monoclinic BaSrZnTeO6 [Cm, monoclinic] | GGA-PBEsol (remark: doubtful: the cell and its end members may not have kept one structure) | alloy formation enthalpy from the C2/m parent compounds Sr2ZnTeO6 and Ba2ZnTeO6: 11.29 meV atom⁻¹